Simulation summary

[rVV10] Ta3MoC4 [#139]: electronic DOS in a window of about ±0.2 eV centered on the Fermi energy = 0.407 states/eV per atom
[LDA] NiAs-type AlP [P63/mmc], -1.5% biaxial strain in the (11-20) plane: electronic DOS in a window of about ±0.2 eV centered on the Fermi energy = 0.151 states/eV per atom, mean carrier speed at the Fermi energy = 6.544 10⁵ m/s